Relaxed structures from a DFT study of the gas-phase oxygen transfer IrCp + N2O → IrOCp + N2

They can include metastable forms and fragments. Learned potentials proposed many of the starting structures.

A free molecule (5 C, 5 H, 1 Ir and 1 O atoms, singlet), relaxed in ωB97X-D3(BJ):
12
pbc="F F F"
Ir -0.341 -0.188 1.297
C 0.259 1.251 -0.231
H 0.378 2.31 -0.007
C -0.949 0.612 -0.642
H -1.913 1.097 -0.786
C -0.686 -0.785 -0.774
H -1.413 -1.551 -1.038
C 0.686 -1.009 -0.446
H 1.187 -1.975 -0.416
C 1.27 0.25 -0.11
H 2.294 0.412 0.221
O -0.771 -0.424 2.932

The products' complex (5 C, 5 H, 1 Ir, 2 N and 1 O atoms, triplet), relaxed in ωB97X-D3(BJ):
14
pbc="F F F"
Ir -0.096 -0.005 -1.032
C -0.881 0.962 0.873
H -1.799 1.546 0.902
C -0.753 -0.429 1.126
H -1.566 -1.107 1.386
C 0.63 -0.793 0.998
H 1.04 -1.791 1.146
C 1.374 0.369 0.664
H 2.45 0.429 0.508
C 0.427 1.444 0.506
H 0.674 2.474 0.251
N -0.616 -1.586 -2.101
N -0.906 -2.481 -2.665
O 0.022 0.967 -2.561

The reactants' complex (5 C, 5 H, 1 Ir, 2 N and 1 O atoms, triplet), relaxed in ωB97X-D3(BJ):
14
pbc="F F F"
Ir -0.548 0.064 -0.409
C 1.427 -0.522 0.155
H 2.095 -1.059 -0.517
C 1.355 0.909 0.303
H 1.935 1.643 -0.254
C 0.346 1.183 1.268
H 0.007 2.17 1.577
C -0.165 -0.067 1.759
H -0.953 -0.181 2.501
C 0.524 -1.124 1.101
H 0.369 -2.191 1.252
N -1.555 -0.126 -1.937
N -1.926 -0.412 -3.05
O -2.908 -0.288 -3.749
